crystal	space group	system	functional	remark	result
In4AlP4Sb	R3m	-	mBEEF	doubtful: the cell isn't fully relaxed	computed energy gap 0.0 eV
Zr6MoWN12	Cm	+1.5% uniaxial strain along [010], other dimensions held	r2SCAN	doubtful	reciprocal of the direction-averaged inverse hole effective mass 1.556 m0
Mo-Ir-Ni compound Mo2Ir3Ni3	P-6m2	-	r2SCAN	-	calculated density 14.80 g/cc; mean nearest-neighbor separation 2.615 angstrom; length of lattice vector a 5.382 angstrom; lattice parameter c 4.227 angstrom; average Ir-site bond length (12 nearest neighbors) 2.661 angstrom
Pt5Se6Te4	P-3m1	uniaxial [1-100] strain of +1.5%	r2SCAN+D3(BJ)	-	length of lattice vector a 3.910 angstrom; lattice parameter c 25.40 angstrom; calculated density 9.771 g/cc; mean nearest-neighbor separation 2.589 angstrom; shortest Se–neighbor distance in the first coordination shell 2.546 angstrom; longest Se bond length in the first coordination shell 2.595 angstrom
EuOs2Fe10	Immm	-	PBE+U	-	total magnetic moment per atom 1.1 μB/atom
Cs-K-Mg-Pb compound CsKMgPb	P21/m	-	SCAN	-	formation energy per atom -0.3 eV atom⁻¹
Pb2ZrSnO6 (lead zirconium tin oxide)	Pmm2	under biaxial strain of -1% in the (001) plane	PBEsol	-	reciprocal of the direction-averaged inverse hole effective mass 0.923 m0; strain energy 2.439 meV per atom; ⟨σ_∥⟩ (tension positive) -2.803 GPa
Mo-Ru-Co-Al compound MoRuCoAl	Pmmm	-	PBEsol+DMFT	-	maximum long-time d-shell magnetic moment in the paramagnetic phase 0.791 Bohr magnetons; largest instantaneous d-shell magnetic moment 1.772 Bohr magnetons; effective mass enhancement 2.021
GaBAl3O8	Cm	-	PBEsol	doubtful: the average over energy may be far from the value at the Fermi level itself, and can even change the other way	density of electronic states g(E) within roughly 0.4 eV on either side of the Fermi level 0.413 states/eV per atom
ZnSc2GeN4	I-42m	lattice fixed to that of ZnGa2GeN4	N12	-	c33 294.7 GPa; c44 37.36 GPa; Poisson's ratio (Voigt–Reuss–Hill average) 0.434
TiSnPt2S8	C2/m	+1.6% uniaxial strain along [001]	HSEsol	-	computed lowest direct bandgap 1.375 eV
Hf-Fe-Ir compound Hf2FeIr3	Cmmm	uniaxial [001] strain of +1.5%	HSE06	-	density of electronic states g(E) within roughly 0.2 eV on either side of the Fermi level 0.344 states/eV per atom; spin polarization near E_F -29.43 %; highest spin magnetic moment among all atomic sites 3.124 Bohr magnetons